Formula  System  Method  Remark  Result
Mo(110), with half a layer of O in threefold hollows (2×1)  reaction O-[C3H9Si]* + Hf(NMe2)4 → O-Hf(NMe2)3* + [C3H9Si]NMe2 (Hf(NMe2)4 = tetrakis(dimethylamido)hafnium) at a full inhibitor layer of (dimethylamino)trimethylsilane (bound by SiMe3(NMe2) → SiC3H9* + C2H6N*; 1.1 per nm²), 1.82 nm² cell, gas at 10 Pa  transition-state theory on r²SCAN+rVV10  not checked against measurements; from a constrained structure, not a true saddle; the top is only an upper limit; the top may be a constrained point on the way into the layer; with estimated vibrations  log10 of the first-order pre-exponential factor for reaction of the adsorbed species in s⁻¹ at 250 °C 7.8; common logarithm of the forward reaction rate coefficient (per second, from the adsorbed state) at 250 °C -9.8
amorphous SiO2 with 4.1 OH per nm²  reaction O-[C3H9Si]* + Cu(dmap)2 → O-Cu(dmap)* + [C3H9Si]dmap (Cu(dmap)2 = bis(1-dimethylamino-2-propoxo)copper) at a full inhibitor layer of (dimethylamino)trimethylsilane (bound by SiMe3(NMe2) + H* → SiC3H9* + C2H7N; 2.8 per nm²), less one molecule per cell,, 1.45 nm² cell, gas at 10 Pa  transition-state theory on r²SCAN+rVV10  not checked against measurements; an unconfirmed saddle; one patch of a glass that a learned potential made; the slab has a lower form; with estimated vibrations  log10 of the first-order pre-exponential factor for reaction of the adsorbed species in s⁻¹ at 250 °C 11.9; common logarithm of the forward reaction rate coefficient (per second, from the adsorbed state) at 250 °C -8.4
pristine W(110)  reaction HfI4 → HfI3* + I* at a full inhibitor layer of butanethiol (bound by BuSH → C4H9S* + ½ H2; 6.1 per nm²), in-plane cell area 1.48 nm², pressure of the gas 10 Pa  transition-state theory on r²SCAN+rVV10  not checked against measurements; from a constrained structure, not a true saddle; the inhibitors move aside, over an unknown barrier; with estimated vibrations  log10 of the first-order pre-exponential factor for reaction of the adsorbed species in s⁻¹ at 250 °C 12.1; common logarithm of the forward reaction rate coefficient (per second, from the adsorbed state) at 250 °C -26.3
bare Ru(0001)  reaction [C2F3O2]* + HfCl4 → Cl* + [C2F3O2]HfCl3* at a full inhibitor layer of CF3COOH (bound by CF3COOH → C2O2F3* + ½ H2; 6.3 per nm²), less one molecule per cell,, 1.57 nm² cell, gas at 10 Pa  transition-state theory on r²SCAN+rVV10  not checked against measurements; from a constrained structure, not a true saddle; the top may be a constrained point on the way into the layer; with estimated vibrations  log10 of the first-order pre-exponential factor for reaction of the adsorbed species in s⁻¹ at 250 °C 12.0; common logarithm of the forward reaction rate coefficient (per second, from the adsorbed state) at 250 °C 0.7
pristine Cu(111)  reaction [C6H4N3]* + Ru(tmm)(CO)3 → [C6H4N3]Ru(tmm)(CO)2* + CO (Ru(tmm)(CO)3 = tricarbonyl(trimethylenemethane)ruthenium) at a full inhibitor layer of benzotriazole (bound by benzotriazole → C6H4N3* + ½ H2; 4.7 per nm²), less one molecule per cell,, in-plane cell area 1.48 nm², pressure of the gas 10 Pa  transition-state theory on r²SCAN+rVV10  not checked against measurements; with estimated vibrations  log10 of the first-order pre-exponential factor for reaction of the adsorbed species in s⁻¹ at 250 °C 12.6; common logarithm of the forward reaction rate coefficient (per second, from the adsorbed state) at 250 °C -6.0; log10(A_des / s⁻¹) for the gaseous product at 250 °C 14.5
amorphous HfO2 surface with an OH density of 6.7 nm⁻²  reaction [C2H3O2]* + Hf(NO3)4 → NO3* + [C2H3O2]Hf(NO3)3* at a full inhibitor layer of acetic acid (bound by AcOH + OH* → C2H3O2* + H2O; 6.7 per nm²), less one molecule per cell,, in-plane cell area 1.19 nm², pressure of the gas 10 Pa  transition-state theory on r²SCAN+rVV10  not checked against measurements; from a constrained structure, not a true saddle; one patch of a glass that a learned potential made; with estimated vibrations  log10 of the first-order pre-exponential factor for reaction of the adsorbed species in s⁻¹ at 250 °C 13.1; common logarithm of the forward reaction rate coefficient (per second, from the adsorbed state) at 250 °C -3.0
TiN(111) + 1 ML O (next-layer N sites) + 1/3 ML H (on O)  reaction Ru(PhEt)(Et-chd) → C16H21Ru* + H* (by C-H scission; Ru(PhEt)(Et-chd) = (1-ethyl-1,4-cyclohexadiene)(ethylbenzene)ruthenium), in-plane cell area 0.93 nm², pressure of the gas 10 Pa  transition-state theory on r²SCAN+rVV10  this method missed its lab check on sticking probabilities; crowded by its periodic images; with estimated vibrations  log10 of the first-order pre-exponential factor for reaction of the adsorbed species in s⁻¹ at 250 °C 10.5; common logarithm of the forward reaction rate coefficient (per second, from the adsorbed state) at 250 °C -21.3